{"formula": "Pb6S5Se", "sg": "P-6m2", "xc": "LAK", "hole effective mass mh* harmonically averaged over directions [m_0]": 0.337}
{"formula": "ordered Ba₀.₅Ca₀.₅SnO₃", "sg": "P4/mmm, no. 123", "xc": "r2SCAN", "remark": "doubtful", "hole effective mass mh* harmonically averaged over directions [m_0]": 1.121}
{"formula": "InKClBr", "sg": "Amm2, no. 38", "xc": "rev-vdW-DF2", "hole effective mass mh* harmonically averaged over directions [m_0]": 0.400}
{"formula": "SnBi₂SrO₆", "sg": "R32, no. 155", "xc": "PBE", "hole effective mass mh* harmonically averaged over directions [m_0]": 0.334}
{"formula": "Ga₂CoO₄", "sg": "Fd3̄m, no. 227", "xc": "MS2", "hole effective mass mh* harmonically averaged over directions [m_0]": 2.979, "highest spin moment of any atom [Bohr magnetons]": 2.514}
{"formula": "ordered Hf₀.₅Zr₀.₅GeO₄", "sg": "I4̄, no. 82", "case": "-0.75% biaxial strain in the (001) plane", "xc": "PBEsol", "remark": "doubtful", "hole effective mass mh* harmonically averaged over directions [m_0]": 1.397}
{"formula": "CaCl₂", "sg": "P4₂/mnm, no. 136", "case": "at 3 GPa", "xc": "PBEsol", "hole effective mass mh* harmonically averaged over directions [m_0]": 1.921}
{"formula": "ideal beta-cristobalite SiO₂", "case": "at 1.5 GPa", "xc": "rev-vdW-DF2", "remark": "doubtful", "hole effective mass mh* harmonically averaged over directions [m_0]": 1.524}